annealed fcc Ir(111) surface with 7.8 randomly deposited C atoms per nm² (averaged over 2 configurations, surface cell area 102 Å²) was studied in r2SCAN meta-GGA, where its d_Ir-C (mean, added atom–substrate bonds) equals 1.93 angstrom.